Ta3Te (P4/nmm) was studied in r²SCAN, where its incompressibility equals 61 GPa.
Within r²SCAN, CoTiN2 (P3m1) is found to have an incompressibility of 212 GPa.